Simulation summary

We ran r2SCAN+rVV10 on t-Hf0.75Zr0.25O2 (space group P42/nmc) with uncompensated vacancies on 1.56% of the O sublattice (σ = 0, single SQS configuration, Hf24Zr8O63) and found that its volume per cation site is 33.04 Å³.

When the gas-phase dissociative electron attachment e⁻ + ZnH(SMe) → ZnH⁻ + SMe is calculated with r2SCAN-D4//ωB97X-D3(BJ) (remark: not checked against measurements), the thermochemical threshold energy at 0 K is 2.52 eV.

We ran r2SCAN on wurtzite AlN (P63mc) and found that its highest phonon frequency is 27.7 THz, its direction-averaged slow transverse sound speed is 6.13 km/s, its direction-averaged fast transverse sound speed is 6.42 km/s and its direction-averaged longitudinal sound speed is 11.0 km/s.

When an In atom (neighbours O at 2.11, 2.12, 2.17, 2.24 and 2.31 Å; nearest metal In at 3.27 Å; 2.46 Å from the defect) at an O vacancy (charge +1; the missing O was bonded to 2 In and 2 Zn; nearest metals Zn at 1.9 Å, In at 2.0 Å, In at 2.5 Å, Zn at 3.0 Å and Ga at 3.4 Å) in non-crystalline In–Ga–Zn oxide with [In]:[Ga]:[Zn] = 1:1:2 is calculated with HSE06 on r2SCAN geometries (remark: not checked against measurements; a learned potential made the glass; this method's Ga and In couplings were 30 to 70% too small in two measured radicals; the isotropic part lacks core polarization; this form is never the stable one in HSE06), the isotropic ¹¹⁵In hyperfine coupling is 133 MHz, the principal ¹¹⁵In hyperfine value (smallest in size) is 124 MHz, the principal ¹¹⁵In hyperfine value (middle in size) is 125 MHz and the principal ¹¹⁵In hyperfine value (largest in size) is 149 MHz.